formula  case  theory  remark  result
Sb-doped 2H-WSe2 (P63/mmc) with 1% of Se sites substituted (3.2×10²⁰ cm⁻³)  bulk layered crystal, periodic array of neutral dopants, at the undoped r2SCAN+rVV10 lattice, no spin-orbit coupling  TASK on r2SCAN+rVV10 geometries  not checked against measurements  energy of the conduction valley at 0.25 of the way from K to H relative to the band edge in the undoped host 0.186 eV; Δ energy of the conduction valley 0.25 of the way from K to H above the CBM, doped vs. undoped 0.006 eV; E_v − E_v,K (undoped host) 0.222 eV; doped-minus-undoped depth of the valence valley at K below the valence band edge -0.056 eV
2H-WS2 (P63/mmc) with C on 2.08% of the S sites (7.7×10²⁰ cm⁻³)  bulk layered crystal, periodic array of neutral dopants, at the undoped r2SCAN+rVV10 lattice, no spin-orbit coupling  HSE06 on r2SCAN+rVV10 geometries  not checked against measurements  energy of the conduction valley at 0.25 of the way from K to H relative to the band edge in the undoped host 0.123 eV; Δ energy of the conduction valley 0.25 of the way from K to H above the CBM, doped vs. undoped -0.097 eV